{"formula": "(101)-oriented alpha-cristobalite SiO2 with 4.9 Q3 Si-OH surface sites per nm²", "case": "band of the Ga-O stretch of O bonded to Ga and Hf (mixed with the bend of OH bonded to Hf; the lower in wavenumber of 2 such; 2 modes per cell) at the reacting site after the step Hf-O-H* + GaMe3 → Hf-O-GaMe2* + CH4 (earlier: HfCl4 binds at O-H and loses Cl as HCl, then H2O replaces the grafted group's Cl with OH, releasing HCl (three times)), 1.6 nm² per periodic cell", "xc": "rev-vdW-DF2", "remark": "the product may have lower forms", "average length of the bonds undergoing the stretching vibration [Å]": 1.938}